DFT results

When the reaction Y* + TaF5(g) → [1 Ta in Y's place, with 2 F adsorbed]* + YF3(g) at a top Y atom (originally bonded to 5 O) on clean Y₂O₃(111), bixbyite (D5_3) structure (surface unit cell of 1.94 nm²) is calculated with r²SCAN+rVV10 (remark: not checked against measurements), the energy of reaction for the conversion is -2.92 eV.